Computed values

bare monoclinic ZrO2(-111), Cl atom (in Cl3Ti; bonded to Ti) of the adsorbed product of the step TiCl3* → TiCl2* + Cl* (earlier: TiCl4 dissociates at its bond to Cl), coverage 0.75 per nm² by HSE06 ΔSCF on r2SCAN+rVV10 geometries (remark: its lab check passed, but had no case like this; the product may have lower forms) -> BE(Cl 2p3/2) relative to E_vac of the surface prior to adsorption (single-line experimental calibration) 203.89 eV
Mo(110)-(2×1)-O with O in threefold hollows at half-monolayer coverage, band of the antisymmetric C-H stretch of CH3 bonded to N (3 modes per cell) at the reacting site after the step SiMe3(NMe2) → SiMe3* + NMe2*, 1.1 nm² cell by r2SCAN+rVV10 (remark: such values missed their lab check in r2SCAN+rVV10; the product may have lower forms) -> ω_harm (lowest mode of the band) 3051 cm⁻¹, harmonic wave number of the uppermost mode in the band 3066 cm⁻¹
hydroxylated anatase TiO2(001), with 4.7 terminal OH per nm², reaction O-H* + Zr(NMe2)4 → O-Zr(NMe2)3* + HNMe2 (first ligand exchange), 1.28 nm² cell by r2SCAN+rVV10 (remark: this method missed its lab check on barriers; no saddle was found) -> E_act, measured from the start of the reaction coordinate 0.00 eV
β-Si3N4(0001) with 6.0 NH2 and 6.0 NH per nm², band of the Si-N stretch of NH2 bonded to Si (mixed with the motion of the slab's own bonds; 6 modes per cell) at the reacting site before the step N-MoF5* + NH3 → N-MoF4(NH2)* + HF (earlier: MoF6 binds at N-H and loses F as HF; one surface proton had also moved), 1.5 nm² cell by rev-vdW-DF2 (remark: not checked against measurements; less sure, as it couples to atoms that were held) -> IR intensity per cell with the field normal to the surface 69 km/mol
4H-SiC (P63mc), Pt on Si's site, 4H polytype, charge +1, spin 1/2, on the hexagonal site of Si, about Cs symmetry, nucleus: Si with 4 C at 1.86 to 1.88 Å, 3.15 Å from the atom with the most spin by HSE06 (remark: the isotropic part lacks core polarization) -> ²⁹Si Fermi contact term 12.9 MHz, b(²⁹Si) (A∥ = a + 2b) -0.79 MHz
a-InGaZnO (In:Ga:Zn = 5:1:6), Zn atom (bonded to 4 O; 2.21 Å from the defect) at an O vacancy holding two H (charge 0; as two H on metals; the missing O was bonded to 4 Zn; nearest metals Zn at 1.9 Å, Zn at 1.9 Å, Zn at 1.9 Å, Zn at 2.2 Å and Ga at 3.5 Å) by HSE06 on r2SCAN geometries (remark: such values missed their lab check; a learned potential made the glass) -> ⁶⁷Zn C_Q 35.5 MHz
a-InGaZnO (In:Ga:Zn = 2:1:1), O atom (bonded to 2 In and 1 Zn; 3.85 Å from the defect) at an O vacancy with one H 2.3 Å away (charge -1; as H on metal; the missing O was bonded to 1 In and 2 Ga; the metals nearest to the vacant site are Ga at 1.7 Å, In at 1.7 Å, Ga at 2.2 Å, Zn at 3.2 Å and In at 3.2 Å) by HSE06 on r2SCAN geometries (remark: such values missed their lab check; a learned potential made the glass; it may ionize in a larger cell; metals trap two of the electrons, and in HSE06 such forms are almost never as stable as charge +1) -> electric quadrupole coupling constant C_Q of the O-17 nucleus 4.89 MHz
fcc Ir Σ9 (114)[1-10] symmetrical tilt grain boundary with Mo impurity, one solute atom per 1.25 nm² by r²SCAN (remark: this method missed its lab check) -> min E_seg vs. substitutional solute in bulk Ir (E_seg < 0: segregation favored) -0.34 eV
O vacancy with added S near the amorphous HfO2/amorphous In2O3 interface, 1.0 Å into the amorphous HfO2 from interface 1 by HSE06 (remark: one site in one model; a lower structure may be missing; includes a wider rearrangement of the stack; its depth differs with its charge; not checked against measurements) -> passivation energy ΔE_pass relative to solid orthorhombic S8 (negative = exothermic), EF at midgap of amorphous In2O3 -1.11 eV, passivation energy, H2S in and H2 out, exothermic < 0, Fermi level at amorphous In2O3 mid-gap -0.69 eV
Ti_5/Si(100)-p(2×2), clean, asymmetric dimers, lowest form found, unreacted with the surface by rev-vdW-DF2 (remark: the same calculation in r2SCAN+rVV10 missed its lab check; an atom lies within the surface; the intact adatom is only metastable; a larger cell may hold a lower, longer shape; rests on an intact structure that is metastable against reacting with the surface; the flat form isn't level) -> −E_form per atom of the adsorbed cluster, relative to isolated adatoms (positive = stable) -0.09 eV
gaseous Ru(CO)4(NMe3), name: tetracarbonyl(trimethylamine)ruthenium by G0W0@ωB97X-D3(BJ)//ωB97X-D3(BJ) (remark: not checked against measurements) -> binding energy of occupied level 7, counted from the highest, with levels of like energy grouped 14.7 eV, binding energy of occupied level 8, counted from the highest, with levels of like energy grouped 15.1 eV, binding energy of occupied level 9, counted from the highest, with levels of like energy grouped 15.2 eV, binding energy of occupied level 10, counted from the highest, with levels of like energy grouped 15.6 eV, binding energy of occupied level 11, counted from the highest, with levels of like energy grouped 17.0 eV, binding energy of occupied level 12, counted from the highest, with levels of like energy grouped 17.4 eV
first transition state in the aqueous cleavage of the Ge-Ge bond of GeH(GeH3)2-GeH3 (a cluster model of germanium) by acid hydrolysis with H3O⁺, 3 further explicit waters, etchant at 1 mol/L, dissociative path; at this point: Ge-Ge breaks and H transfer by ωB97M-V/SMD//B3LYP-D4 -> WBI of the Ge–Ge bond to the leaving group 0.48, partial charge on the central Ge from IAO population analysis 0.18 e, IAO charge on the leaving Ge 0.45 e